Simulation summary

formula	symmetry	method	remark	result
cubic tantalum carbide (100) on hexagonal ruthenium (10$\bar{1}$0), lattice match 2	-	r²SCAN+rVV10	-	work of separation 3.59 J m⁻²; shortest interatomic distance across the interface 2.06 Å; contact potential V$_c$ -1.27 eV
R-3m Bi(01-12) on P42/mnm SnO2(110)	-	r²SCAN+rVV10	this method failed a lab check: work of separation	work of separation 1.03 J m⁻²
WC-type molybdenum phosphide (10$\bar{1}$0) on tetragonal tin dioxide (110), lattice match 3	-	r²SCAN+rVV10	this method failed a lab check: work of separation	work of separation 1.87 J m⁻²
rhombohedral LaCuO$_3$ (11$\bar{2}$0) on tetragonal niobium phosphide (103), lattice match 2	-	r²SCAN+rVV10	-	work of separation 2.60 J m⁻²; shortest interatomic distance across the interface 1.60 Å; contact potential V$_c$ 0.987 eV
GeSn (6.25% Sn)/SiGe (37.5% Ge) heterojunction, strained to Ge (001)	-	HSE06+SOC	-	band offset CBM(Si$_{0.625}$Ge$_{0.375}$) − CBM(Ge$_{0.9375}$Sn$_{0.0625}$) -0.419 eV; band offset VBM(Ge$_{0.9375}$Sn$_{0.0625}$) − VBM(Si$_{0.625}$Ge$_{0.375}$) 0.476 eV; calculated band gap of Ge$_{0.9375}$Sn$_{0.0625}$ 0.546 eV; calculated band gap of Si$_{0.625}$Ge$_{0.375}$ 0.602 eV
Hf5CuSn3	P63/mcm	r²SCAN+rVV10	-	total magnetic moment per atom 0.00 μ_B/atom
Er$_4$Ir$_7$Ga$_6$(111)	Im$\bar{3}$m	DFT-r2SCAN	-	γ$_{surf}$ 1.63 J m⁻²
TaW$_3$B$_2$	Fmm2	DFT-r2SCAN	-	mass per unit volume 16.61 g/cm3; signed distance to the hull of all other phases (positive above) 70 meV per atom; cohesive energy 7.74 eV per atom; total density of states (TDOS) at E$_F$ 0.44 per eV per atom
niobium pentoxide (100) with an iridium (001) overlayer	-	r²SCAN+rVV10	-	interface spacing 1.59 Å
cubic xenon (110)/rhombohedral RbTbS$_2$ (10$\bar{1}$4) heterojunction	-	r²SCAN+rVV10 with HSE06 band edges	4f levels left out	band offset VBM(Xe) − VBM(RbTbS$_2$) -2.97 eV; band offset CBM(Xe) − CBM(RbTbS$_2$) 0.876 eV
Fm-3m LiF(100) on F-43m CdTe(100)	-	r²SCAN+rVV10 with HSE06 band edges	-	band offset VBM(LiF) − VBM(CdTe) -5.01 eV; band offset CBM(LiF) − CBM(CdTe) 5.55 eV
CsRb$_2$LuNb$_2$O$_8$	P$\bar{3}$m1	DD-r²SCANH with spin-orbit coupling	-	DD-r2SCANH minimum direct gap minus fundamental gap 0.07 eV
LaYScAlO$_6$(010)	P2$_1$	DFT-r2SCAN	-	γ$_{surf}$ 1.41 J m⁻²
cubic potassium bromide (100) on rhombohedral KNdTe$_2$ (10$\bar{1}$4)	-	r²SCAN+rVV10	-	work of separation 0.490 J m⁻²; shortest interatomic distance across the interface 3.19 Å; interfacial dipole -1.21 eV
ZrTa$_3$Re$_4$	P4/mmm	DFT-r2SCAN	-	bulk elastic modulus 271 GPa
germanium/ZnSSe (75% Se) heterojunction, strained to GaAs (110)	-	HSE06+SOC	-	band offset VBM(Ge) − VBM(ZnS$_{0.25}$Se$_{0.75}$) 1.63 eV; calculated band gap of Ge 0.711 eV; calculated band gap of ZnS$_{0.25}$Se$_{0.75}$ 2.37 eV
Zr$_3$SiB$_5$	P$\bar{6}$2m	DFT-r2SCAN	-	mass per unit volume 5.85 g/cm3; signed distance to the hull of all other phases (positive above) 140 meV per atom; cohesive energy 6.71 eV per atom; total density of states (TDOS) at E$_F$ 0.22 per eV per atom
titanium dioxide (110) (P4$_2$/mnm)/zircon-type zirconium silicate (100) heterojunction	-	r²SCAN+rVV10 with HSE06 band edges	-	band offset VBM(TiO$_2$) − VBM(ZrSiO$_4$) 1.35 eV; band offset CBM(TiO$_2$) − CBM(ZrSiO$_4$) -1.76 eV
Si/Ge0.9375Sn0.0625 on Si0.84Ge0.16(001)	-	HSE06+SOC	-	band offset CBM(Ge$_{0.9375}$Sn$_{0.0625}$) − CBM(Si) 0.452 eV; band offset VBM(Si) − VBM(Ge$_{0.9375}$Sn$_{0.0625}$) -1.12 eV; calculated band gap of Si 1.02 eV; calculated band gap of Ge$_{0.9375}$Sn$_{0.0625}$ 0.359 eV
Ca$_2$Sm$_2$MgMn$_4$As$_4$O$_4$	I4/mmm	DFT-r2SCAN	4f levels left out	calculated band gap 0.79 eV
BL Ta$_2$Se	-	r²SCAN+rVV10	-	normal stiffness K$_n$ 72.3 GPa/nm; shear-mode force constant per unit area 32.9 GPa/nm; spacing between the closest atomic planes of the two layers 2.78 Å
cubic carbon (110) on chalcopyrite copper aluminum ditelluride (110)	-	r²SCAN+rVV10	-	shortest interatomic distance across the interface 1.98 Å
TiTa$_2$InB$_4$	Pmmm	DFT-r2SCAN	-	formation enthalpy -0.64 eV per atom
PtS2 on WSSe	-	r²SCAN+rVV10 with HSE06 band edges	-	band offset CBM(PtS$_2$) − CBM(WSSe) -0.877 eV